Calculated properties

[DFT (r2SCAN)] Ba4N2FBr [R-3m], C substituting for N, 1 in 8 (remark: doubtful): largest local spin magnetic moment μ_spin = 0.679 μ_B
[r²SCAN+rVV10] BCrF6In [P1]: largest local spin magnetic moment μ_spin = 3.169 μ_B
[hybrid DFT (HSE06)] Fe3InIr4O14 [R-3m] (remark: not the ground state; doubtful): largest local spin magnetic moment μ_spin = 4.178 μ_B
[PBEsol+U] Ba3NiO4 [R-3c]: largest local spin magnetic moment μ_spin = 1.537 μ_B
[HISS] (0001) GeNiO3 surface [R-3], 4.5 Å thick: largest local spin magnetic moment μ_spin = 1.691 μ_B
[DFT (r2SCAN)] Al7CoPd4 [Amm2], middle impurity pair: largest local spin magnetic moment μ_spin = 1.991 μ_B
[DFT (r2SCAN)] (0001) Ba2F6Ni surface [P-3m1], 9.0 Å thick: largest local spin magnetic moment μ_spin = 1.732 μ_B
[DFT-PBEsol] CuSiF6 [P-1]: largest local spin magnetic moment μ_spin = 0.756 μ_B
[DFT (r2SCAN)] CdI2, S-for-I substitution (S_I) in a sheet, substitution level 1/24 (remark: doubtful): largest local spin magnetic moment μ_spin = 0.620 μ_B
[DFT-PBEsol] (001) CaCoF4 surface [I4_1/a], 5.5 Å thick: largest local spin magnetic moment μ_spin = 2.509 μ_B
[BEEF-vdW] S8TiVZr2 [P-3m1]: largest local spin magnetic moment μ_spin = 1.185 μ_B
[hybrid DFT (HSE06)] Co8MoNiTa2 [P3m1], neutral Mo-on-Ta antisite defect (Mo_Ta) (next to 10 Co, 3 Ni and 3 Ta), 36-site supercell: largest local spin magnetic moment μ_spin = 2.065 μ_B
[DFT (r2SCAN)] (0001) rhombohedral FNdO surface, 13.0 Å thick (remark: doubtful: the cell isn't fully relaxed): largest local spin magnetic moment μ_spin = 2.918 μ_B
[AK13] wadsleyite (Mg2SiO4) [Imma], Mo substituting for Mg (site 2 of 3), 1 in 16 (remark: doubtful: differences from other cells or methods may come from unequal k-meshes, smearings or other settings): largest local spin magnetic moment μ_spin = 1.787 μ_B
[hybrid DFT (HSE06)] C15 GdNi2: largest local spin magnetic moment μ_spin = 7.106 μ_B
[DFT (LDA)] Cl6Cs2CuMn [I4/mmm]: largest local spin magnetic moment μ_spin = 4.309 μ_B
[r²SCAN+rVV10] Br2ClCr [C2/m], free-standing 2D crystal, layer number N = 1: largest local spin magnetic moment μ_spin = 3.013 μ_B
[DFT (r2SCAN)] Si2N2O [Cmc21], Nb substituting for Si, 1 in 16 (remark: doubtful: two programs disagree under PBEsol): largest local spin magnetic moment μ_spin = 0.480 μ_B
[BEEF-vdW] CoCuF6 [C2/m] (remark: doubtful): largest local spin magnetic moment μ_spin = 2.847 μ_B
[r²SCAN+rVV10] MgCu2O3 [Pmmn], Cr substituting for Cu, 1 in 16: largest local spin magnetic moment μ_spin = 2.500 μ_B
[r²SCAN+D3(BJ)-ATM] NaAg2BiBr6 [R3], Pt substituting for Na, 1 in 4: largest local spin magnetic moment μ_spin = 0.681 μ_B
[DFT (r2SCAN)] (001) Se3V2 surface [P-1], 7.8 Å thick (remark: not the ground state): largest local spin magnetic moment μ_spin = 2.194 μ_B
[DFT (r2SCAN)] (100) CrKNa2O4 surface [I-42m], 5.7 Å thick: largest local spin magnetic moment μ_spin = 0.805 μ_B
[DFT-PBEsol] GeO8Zr3 [I-42m], Mo-for-Ge substitution (Mo_Ge), substitution level 1/4 (remark: doubtful: differences from other cells or methods may come from unequal k-meshes, smearings or other settings): largest local spin magnetic moment μ_spin = 1.089 μ_B